DFT results

We ran DFT (PBEsol) on Mn<sub>4</sub>BeSn<sub>7</sub> (Immm, No. 71) (middle pair) and found that its shortest distance between the two Be atoms is 4.336 Å.